First-principles data

When the reaction cyclo[CCHCHCHCH]* → cyclo[CCCHCHCH]* + H* on Si-terminated ZrSi2(021) (axes c < a < b) is calculated with harmonic transition-state theory on rev-vdW-DF2 (remark: this method missed its lab check on barriers), the log10 of the forward rate constant in s⁻¹ at 200 °C is 6.5, the log10 of the forward rate constant in s⁻¹ at 300 °C is 7.7, the log10 of the forward rate constant in s⁻¹ at 400 °C is 8.6 and the log10 of the reverse rate constant in s⁻¹ at 300 °C, per site at unit coverages is 3.3.
When an O atom (bonded to 1 In and 2 Ga; 3.64 Å from the defect) at an O vacancy holding one H (charge +1; as H on metal; the missing O was bonded to 4 In; nearest metals In at 2.2 Å, In at 2.3 Å, In at 2.4 Å, In at 2.5 Å and In at 3.7 Å) in amorphous In-Ga-O with In:Ga = 1:1 is calculated with LAK on r²SCAN geometries (remark: such values missed their lab check; a learned potential made the glass), the ¹⁷O C_Q is 4.18 MHz.
When the reaction Si-O + NH3 → Si-NH2 + H-O of one molecule with one Si-O bond in MgSiO3 in the amorphous state (at one 1.56 Å bond picked for a low transition state and for a low product, with the attacked Si bonded to 4 O, and the leaving O to 1 Si and 1 Mg at an angle of 135° to the bond) is calculated with r²SCAN on r²SCAN+rVV10 geometries (remark: the same calculation in r2SCAN+rVV10 missed its lab check on reaction energies; a learned potential made the glass; other bonds change too; the search is unsure in glasses with a metal; the attacked bond doesn't fully break), the ΔEr with respect to the isolated gas molecule and the empty glass host (exothermic if < 0) is 0.12 eV.
When one Sn atom on free-standing graphene with a six-atom hole (one ring) whose 6 rim atoms each carry one F is calculated with HSE06+rVV10 on r²SCAN+rVV10 geometries (remark: the same calculation in r2SCAN+rVV10 missed its lab check; the highest hop lies on one face, not in the crossing), the energy at the penetration transition state, referenced to the free atom is 0.35 eV and the saddle-point energy for permeation through the sheet, relative to an adatom on the pristine sheet is 0.81 eV.
When the gas-phase dissociation SnH2(OH)⁺ → SnH2⁺ (as loosely held pieces) + OH is calculated with ωB97M-V//ωB97X-D3(BJ) (remark: not checked against measurements), the D(0 K) is 2.98 eV.
We ran one-shot HSE06 on r²SCAN+rVV10 orbitals and geometries on a freestanding (-111)-oriented monoclinic ZrO2 (P21/c) thin film with a thickness of 8 cation layers (pristine surfaces, 2D lattice optimized, areas of the initial as-cut cell) (remark: not checked against measurements; the k-mesh can miss a band edge) and found that its average bulk-based EA of the two surfaces is 2.58 eV.
We ran r²SCAN-D4/SMD//B3LYP-D4 on HO2⁻-induced Sn–O scission in Sn(OH)3-OSn(OH)3 (a cluster mimicking SnO2) in aqueous medium via a pathway that preserves the reagent's O–O bond (3 additional explicit waters, etchant concentration 1 mol/L, via initial coordination of the entering group to the metal) (remark: this method missed its lab check; includes the metal's uptake of water; the metal may hold too few waters; forms with a further bridge, which can be much lower, were left out) and found that its Gibbs free energy of the reactant complex relative to the separated reactants at 25 °C is -113.1 kJ/mol, its Gibbs free energy change at 25 °C from the separated reactants to transition state 1 (Sn-O bond-forming step) is -111.1 kJ/mol, its ΔG for forming the first intermediate, with the bond unbroken and a new non-water ligand on the metal, from the separate reactants at 25 °C is -126.8 kJ/mol, its Gibbs free energy of TS2 (2 H transfers) relative to the separated reactants at 25 °C is -117.2 kJ/mol, its Gibbs free energy of the second intermediate (bond intact, new non-water ligand on the metal) relative to the separated reactants at 25 °C is -135.0 kJ/mol and its G_rel of the 3rd TS (Sn-O bond-breaking step, T = 25 °C, zero at isolated reactants) is -95.2 kJ/mol.
When outdiffusion of hydrogen at the IrSi(011) surface with Si termination (axes b < a < c, 1.3 H atoms/nm², from its most stable site up to 2.15 Å deep to that on the surface) is calculated with r²SCAN+rVV10 on rescaled rev-vdW-DF2 geometries (remark: not checked against measurements), the overall electronic energy barrier (w/o ZPVE) is 0.31 eV.
When a Zn atom (bonded to 4 O; 3.31 Å from the defect) at interstitial H (charge +1; as a hydroxyl; nearest metals Ga at 2.4 Å, In at 2.6 Å, Zn at 2.8 Å, Ga at 3.2 Å and Zn at 3.3 Å) in low-density non-crystalline InGaZnO4 (mass density 4.75 g/cm³) is calculated with LAK on r²SCAN geometries (remark: such values missed their lab check; a learned potential made the glass), the ⁶⁷Zn quadrupolar coupling constant C_Q is 20.8 MHz.
We ran ωB97X-D3(BJ) on gaseous Co(MeCp)2 (name: bis(methylcyclopentadienyl)cobalt) and found that its Hirshfeld partial charge on cobalt is 0.11 e, its Hirshfeld charge on each methylcyclopentadienyl ligand is -0.06 e, its Hirshfeld spin population ρ_spin(Co) is 0.85 and its Hirshfeld spin population on each methylcyclopentadienyl ligand is 0.07.
When a tellurium substitutional on arsenic (Te_As) in zinc-blende gallium arsenide is calculated with HSE06 + a hydrogenic model with r²SCAN's band mass (remark: spin-orbit coupling matters here, and is left out; this method missed its lab check), the (0/+) charge transition level above the VBM is 1.36 eV and the (0/+) charge transition level below the CBM is 0.00 eV. Experiment gives GaAs (F-43m) a defect level below the conduction band of 5.8 meV (for Te, donor, As site).
When a near-interfacial dangling bond on a C atom that replaces a top-layer Si and bonds to three other C atoms in SiO2-covered polar-face 4H-SiC (model 4) (0.9 Å into the 4H-SiC from interface 1, the Si face, (0001), of 4H-SiC against SiO2, total charge +1, reaction: C-H → bare C + H in a nearby bond) is calculated with r2SCAN (remark: one path at one site in one model; the bonds that change differ from those named; only H's modes are counted; the same calculation in HSE06 missed its lab check), the zero-point energy correction to the forward activation energy, with hydrogen is -0.134 eV, the ΔE_ZPE‡ (forward, D) is -0.095 eV, the ZPE correction to the reverse activation energy (H) is -0.073 eV, the zero-point energy correction to the reverse barrier for deuterium is -0.052 eV, the zero-point energy of the products minus that of the reactants, with hydrogen is -0.061 eV and the ΔE_ZPE (reaction, D) is -0.043 eV.